[r2SCAN+rVV10] antipolar Pbca ZrO2 (100) slab in vacuum (6 cation layers), indexed on a 10.1 × 5.3 × 5.1 Å cell, with 2 NH3 taken up on each face per 27 Å² cell (remark: not checked against measurements; the bare film is only metastable): energy change from the bare film (per NH3 taken up, negative if favorable) = -1.356 eV
[one-shot HSE06 on r2SCAN+rVV10 orbitals and geometries] unsupported 6-cation-layer (001) slab cleaved from ferroelectric o-Hf0.5Zr0.5O2 (Pca21), polar axis c, Hf and Zr in alternate planes, with 2 × (O added as a peroxide) on each face per 26 Å² cell, faces named by its polarization as cut (remark: not checked against measurements; the film left that phase as it relaxed, and what it became depends on the search; rough, as the bare film leaves this phase): energy change from the bare film (per O added as a peroxide, taking up O2, negative if favorable) = 0.458 eV
[r2SCAN on r2SCAN+rVV10 geometries] freestanding (100)-oriented cubic Fm-3m HfO2 thin film with a thickness of 6 cation layers, with 1 H2O taken up on each face per 25 Å² cell (remark: the same calculation in r2SCAN+rVV10 missed its lab check; the film left that phase as it relaxed, and what it became depends on the search; the bare film was held to its symmetry): energy change from the bare film (per H2O taken up, negative if favorable) = -4.520 eV